First-principles data

the gas-phase reaction Ir(hfac)(CO)₂ + AlCl₃ → IrCl(CO)₂ + Al(hfac)Cl₂ (hfac: hexafluoroacetylacetonate) was studied in transition-state theory with Eckart tunneling on PW6B95-D3(BJ)//ωB97X-D3(BJ) (remark: not checked against measurements; overstated, as the saddle lies below the reactants), where its log10 of the high-pressure-limit rate constant (cm³ molecule⁻¹ s⁻¹) at 100 °C equals -10.0, its log10 of the high-pressure-limit rate constant (cm³ molecule⁻¹ s⁻¹) at 200 °C equals -11.0, its log10 of the high-pressure-limit rate constant (cm³ molecule⁻¹ s⁻¹) at 300 °C equals -11.9 and its log10 of the high-pressure-limit rate constant (cm³ molecule⁻¹ s⁻¹) at 400 °C equals -12.5.
the gas-phase protolysis W(OH)3Cl2 + H2O → W(OH)4Cl + HCl was studied in transition-state theory with Eckart tunneling on ωB97M-V//ωB97X-D3(BJ) (remark: this method missed its lab check on rates; a structure keeps a stray imaginary mode; strong spin-orbit coupling is left out), where its log10 of the high-pressure-limit rate constant (cm³ molecule⁻¹ s⁻¹) at 100 °C equals -15.6, its log10 of the high-pressure-limit rate constant (cm³ molecule⁻¹ s⁻¹) at 200 °C equals -15.1, its log10 of the high-pressure-limit rate constant (cm³ molecule⁻¹ s⁻¹) at 300 °C equals -14.8 and its log10 of the high-pressure-limit rate constant (cm³ molecule⁻¹ s⁻¹) at 400 °C equals -14.5.
Within transition-state theory with Eckart tunneling on r2SCAN-D4//ωB97X-D3(BJ), the gas-phase protolysis GaH2(C2H5) + H2 → GaH3 + C2H6 (remark: the same calculation in ωB97M-V missed its lab check on rates) is found to have a log10 of the high-pressure-limit rate constant (cm³ molecule⁻¹ s⁻¹) at 100 °C of -26.4, a log10 of the high-pressure-limit rate constant (cm³ molecule⁻¹ s⁻¹) at 200 °C of -23.5, a log10 of the high-pressure-limit rate constant (cm³ molecule⁻¹ s⁻¹) at 300 °C of -21.6 and a log10 of the high-pressure-limit rate constant (cm³ molecule⁻¹ s⁻¹) at 400 °C of -20.2.
Within transition-state theory with Eckart tunneling on r2SCAN-D4//ωB97X-D3(BJ), the gas-phase ligand exchange Cu(hfac)(cod) + BH3 → CuH(cod) + BH2OC(CF3)(CHC(CF3)(O)) (cod: 1,5-cyclooctadiene, hfac: hexafluoroacetylacetonate) (remark: not checked against measurements) is found to have a log10 of the high-pressure-limit rate constant (cm³ molecule⁻¹ s⁻¹) at 100 °C of -25.7, a log10 of the high-pressure-limit rate constant (cm³ molecule⁻¹ s⁻¹) at 200 °C of -23.1, a log10 of the high-pressure-limit rate constant (cm³ molecule⁻¹ s⁻¹) at 300 °C of -21.4 and a log10 of the high-pressure-limit rate constant (cm³ molecule⁻¹ s⁻¹) at 400 °C of -20.2.
Within transition-state theory with Eckart tunneling on r2SCAN-D4//ωB97X-D3(BJ), the gas-phase protolysis Pt(CH3)3Cp + PH3 → Pt(CH3)2(PH2)Cp + CH4 (remark: the same calculation in ωB97M-V missed its lab check on rates) is found to have a log10 of the high-pressure-limit rate constant (cm³ molecule⁻¹ s⁻¹) at 100 °C of -33.9, a log10 of the high-pressure-limit rate constant (cm³ molecule⁻¹ s⁻¹) at 200 °C of -29.7, a log10 of the high-pressure-limit rate constant (cm³ molecule⁻¹ s⁻¹) at 300 °C of -26.9 and a log10 of the high-pressure-limit rate constant (cm³ molecule⁻¹ s⁻¹) at 400 °C of -24.9.
the protolytic elimination of HF from WF₆ + HBr to form WBrF₅ in the gas phase was studied in transition-state theory with Eckart tunneling on PW6B95-D3(BJ)//ωB97X-D3(BJ) (remark: the same calculation in ωB97M-V missed its lab check on rates; part of the path wasn't followed, so the barrier may be higher), where its log10 of the high-pressure-limit rate constant (cm³ molecule⁻¹ s⁻¹) at 100 °C equals -27.9, its log10 of the high-pressure-limit rate constant (cm³ molecule⁻¹ s⁻¹) at 200 °C equals -24.7, its log10 of the high-pressure-limit rate constant (cm³ molecule⁻¹ s⁻¹) at 300 °C equals -22.5 and its log10 of the high-pressure-limit rate constant (cm³ molecule⁻¹ s⁻¹) at 400 °C equals -21.0.
the gas-phase formation of HfClI₃ and TiCl₃I from HfI₄ and TiCl₄ via ligand exchange was studied in transition-state theory with Eckart tunneling on r2SCAN-D4//ωB97X-D3(BJ) (remark: not checked against measurements; a lower saddle may exist; overstated, as the saddle lies below the reactants), where its log10 of the high-pressure-limit rate constant (cm³ molecule⁻¹ s⁻¹) at 100 °C equals -15.2, its log10 of the high-pressure-limit rate constant (cm³ molecule⁻¹ s⁻¹) at 200 °C equals -15.2, its log10 of the high-pressure-limit rate constant (cm³ molecule⁻¹ s⁻¹) at 300 °C equals -15.2 and its log10 of the high-pressure-limit rate constant (cm³ molecule⁻¹ s⁻¹) at 400 °C equals -15.2.
the gas-phase formation of SiHBr₃ and GeH₃Br from SiBr₄ and GeH₄ via ligand exchange was studied in transition-state theory with Eckart tunneling on PBE0-D3(BJ)//ωB97X-D3(BJ) (remark: not checked against measurements), where its log10 of the high-pressure-limit rate constant (cm³ molecule⁻¹ s⁻¹) at 100 °C equals -37.5, its log10 of the high-pressure-limit rate constant (cm³ molecule⁻¹ s⁻¹) at 200 °C equals -32.4, its log10 of the high-pressure-limit rate constant (cm³ molecule⁻¹ s⁻¹) at 300 °C equals -29.0 and its log10 of the high-pressure-limit rate constant (cm³ molecule⁻¹ s⁻¹) at 400 °C equals -26.5.
Within transition-state theory with Eckart tunneling on ωB97M-V//ωB97X-D3(BJ), the gas-phase silylation NbH3Cp2 + Si2H6 → NbH2(SiH3)Cp2 + SiH4 (remark: not checked against measurements) is found to have a log10 of the high-pressure-limit rate constant (cm³ molecule⁻¹ s⁻¹) at 100 °C of -42.3, a log10 of the high-pressure-limit rate constant (cm³ molecule⁻¹ s⁻¹) at 200 °C of -36.5, a log10 of the high-pressure-limit rate constant (cm³ molecule⁻¹ s⁻¹) at 300 °C of -32.6 and a log10 of the high-pressure-limit rate constant (cm³ molecule⁻¹ s⁻¹) at 400 °C of -29.9.
Within transition-state theory with Eckart tunneling on r2SCAN-D4//ωB97X-D3(BJ), the gas-phase silylation TaH3Cp2 + Si2H6 → TaH2(SiH3)Cp2 + SiH4 (remark: not checked against measurements) is found to have a log10 of the high-pressure-limit rate constant (cm³ molecule⁻¹ s⁻¹) at 100 °C of -39.7, a log10 of the high-pressure-limit rate constant (cm³ molecule⁻¹ s⁻¹) at 200 °C of -34.4, a log10 of the high-pressure-limit rate constant (cm³ molecule⁻¹ s⁻¹) at 300 °C of -30.9 and a log10 of the high-pressure-limit rate constant (cm³ molecule⁻¹ s⁻¹) at 400 °C of -28.5.
the gas-phase formation of Mo(C₂H₅)₂Cl₂ and Zn(C₂H₅)Cl from Mo(C₂H₅)Cl₃ and Zn(C₂H₅)₂ via ligand exchange was studied in transition-state theory with Eckart tunneling on r2SCAN-D4//ωB97X-D3(BJ) (remark: not checked against measurements; overstated, as the saddle lies below the reactants), where its log10 of the high-pressure-limit rate constant (cm³ molecule⁻¹ s⁻¹) at 100 °C equals -17.7, its log10 of the high-pressure-limit rate constant (cm³ molecule⁻¹ s⁻¹) at 200 °C equals -17.5, its log10 of the high-pressure-limit rate constant (cm³ molecule⁻¹ s⁻¹) at 300 °C equals -17.3 and its log10 of the high-pressure-limit rate constant (cm³ molecule⁻¹ s⁻¹) at 400 °C equals -17.2.
the ligand swap between SiH[N(CH₃)₂]3 and SiH₂Cl₂ in the gas phase, forming SiCl[N(CH₃)₂]3 + SiH₃Cl was studied in transition-state theory with Eckart tunneling on PBE0-D3(BJ)//ωB97X-D3(BJ) (remark: not checked against measurements; part of the path wasn't followed, so the barrier may be higher), where its log10 of the high-pressure-limit rate constant (cm³ molecule⁻¹ s⁻¹) at 100 °C equals -32.0, its log10 of the high-pressure-limit rate constant (cm³ molecule⁻¹ s⁻¹) at 200 °C equals -28.5, its log10 of the high-pressure-limit rate constant (cm³ molecule⁻¹ s⁻¹) at 300 °C equals -26.2 and its log10 of the high-pressure-limit rate constant (cm³ molecule⁻¹ s⁻¹) at 400 °C equals -24.5.
the protolytic elimination of HBr from WBr₂F₃ + HF to form WBrF₄ in the gas phase was studied in transition-state theory with Eckart tunneling on PW6B95-D3(BJ)//ωB97X-D3(BJ) (remark: the same calculation in ωB97M-V missed its lab check on rates; overstated, as the saddle lies below the reactants; strong spin-orbit coupling is left out), where its log10 of the high-pressure-limit rate constant (cm³ molecule⁻¹ s⁻¹) at 100 °C equals -12.5, its log10 of the high-pressure-limit rate constant (cm³ molecule⁻¹ s⁻¹) at 200 °C equals -12.8, its log10 of the high-pressure-limit rate constant (cm³ molecule⁻¹ s⁻¹) at 300 °C equals -12.9 and its log10 of the high-pressure-limit rate constant (cm³ molecule⁻¹ s⁻¹) at 400 °C equals -12.9.
Within transition-state theory with Eckart tunneling on PW6B95-D3(BJ)//ωB97X-D3(BJ), the gas-phase formation of RhClF₅ and BCl₂F from RhF₆ and BCl₃ via ligand exchange (remark: not checked against measurements; in ωB97M-V at 300 °C it's limited by collisions, so only an upper bound; overstated, as the saddle lies below the reactants; the pair may be trapped as a complex) is found to have a log10 of the high-pressure-limit rate constant (cm³ molecule⁻¹ s⁻¹) at 100 °C of -9.6, a log10 of the high-pressure-limit rate constant (cm³ molecule⁻¹ s⁻¹) at 200 °C of -9.5, a log10 of the high-pressure-limit rate constant (cm³ molecule⁻¹ s⁻¹) at 300 °C of -9.5 and a log10 of the high-pressure-limit rate constant (cm³ molecule⁻¹ s⁻¹) at 400 °C of -9.5.
the reaction CuI(g) + SiH₂Cl₂(g) → Cu(SiHCl₂)(g) + HI(g) was studied in transition-state theory with Eckart tunneling on r2SCAN-D4//ωB97X-D3(BJ) (remark: not checked against measurements), where its log10 of the high-pressure-limit rate constant (cm³ molecule⁻¹ s⁻¹) at 100 °C equals -21.5, its log10 of the high-pressure-limit rate constant (cm³ molecule⁻¹ s⁻¹) at 200 °C equals -18.9, its log10 of the high-pressure-limit rate constant (cm³ molecule⁻¹ s⁻¹) at 300 °C equals -17.2 and its log10 of the high-pressure-limit rate constant (cm³ molecule⁻¹ s⁻¹) at 400 °C equals -16.0.
Within transition-state theory with Eckart tunneling on r2SCAN-D4//ωB97X-D3(BJ), the gas-phase protolysis SiH3N(CH3)2 + (CH3)3CNH2 → SiH2(N(CH3)2)(NHC(CH3)3) + H2 (remark: the same calculation in ωB97M-V missed its lab check on rates) is found to have a log10 of the high-pressure-limit rate constant (cm³ molecule⁻¹ s⁻¹) at 100 °C of -32.5, a log10 of the high-pressure-limit rate constant (cm³ molecule⁻¹ s⁻¹) at 200 °C of -29.2, a log10 of the high-pressure-limit rate constant (cm³ molecule⁻¹ s⁻¹) at 300 °C of -27.0 and a log10 of the high-pressure-limit rate constant (cm³ molecule⁻¹ s⁻¹) at 400 °C of -25.4.